DFT results

## M-phase (P21/c) ZrO2 (-111) film with 6 layers of metal ions and vacuum on both sides, each face with 2 H2O taken up, 2 Gd-for-Zr substitution plus 1 O vacancy per 44 Å² cell, subsurface dopants in the second cation layer
r2SCAN on r2SCAN+rVV10 geometries results
remark: the same calculation in r2SCAN+rVV10 missed its lab check
segregation energy relative to the film center (negative if favorable): -0.246 eV per Gd